DFT results

| Formula | Space group | System | Method | Remark | Result |
|---|---|---|---|---|---|
| Cu3NiTe2Se2 | Cmm2 | - | PBEsol | - | D(E) averaged from about 0.4 eV below to about 0.4 eV above EF 0.720 states/eV per atom; shear modulus (VRH average) 13.16 GPa; Young's modulus (Voigt–Reuss–Hill average) 34.56 GPa; maximum phonon frequency at Γ (simulation cell) 240.8 cm-1; mixing energy relative to Cu3NiTe4 and Cu3NiSe4 in the P-43m structure -8.648 meV atom⁻¹; Poisson's ratio from the Hill-averaged bulk and shear moduli 0.313 |
| LiNbO3-type ZnGeO3 | - | Se substitutional on Ge (Se_Ge), 1 in 8 | HSE06 | doubtful: it includes the strain energy of another functional's geometry | substitution energy E_sub 4.9 eV |
| Nb2W2S7Te | P3m1 | - | rVV10 | - | formation energy -0.9 eV atom⁻¹ |
| cubic NbCo5 | #216 | - | HISS | doubtful: the cells may be in different spin or electronic states, so their differences needn't come from the stated change | D(E) averaged from about 0.4 eV below to about 0.4 eV above EF 0.406 states/eV per atom; spin polarization near the Fermi level -13.74 %; largest local spin magnetic moment μ_spin 2.017 Bohr magnetons |
| rhombohedral Ti3Mo3Ru7 | #160 | Hf substitutional on Mo (Hf_Mo) (next to 4 Mo and 12 Ru), 1 in 12 | HSE06 | - | substitution energy E_sub -2.8 eV |
| cubic ZrRhZnIn | #216 | neutral vacant Zn site (Va_Zn), 32-atom cell, from the pure elements | r2SCAN | - | defect formation energy 0.3 eV |
| VNi | P4/nmm | (101) surface, 10.3 Å film | r2SCAN | - | electron work function 4.7 eV |
| hexagonal Zr4SiC2P | #187 | - | PET-OMat-S (machine-learned potential) | - | formation energy -1.0 eV atom⁻¹ |
| orthorhombic Y4Au3Al | #25 | - | LDA | - | D(E) averaged from about 0.4 eV below to about 0.4 eV above EF 0.881 states/eV per atom |
| W2Cr4GeSi | P4/mmm | - | PBEsol | - | D(E) averaged from about 0.4 eV below to about 0.4 eV above EF 0.916 states/eV per atom; spin polarization near the Fermi level -13.92 %; largest local spin magnetic moment μ_spin 0.768 Bohr magnetons |
| hexagonal MgRh2 | #194 | - | PBEsol | - | lowest optical phonon frequency at Γ (imaginary shown as negative) 64.79 cm-1 |
| monoclinic AlInB8P6Sb4 | #6 | - | HSE06 | - | calculated energy gap 0.8 eV |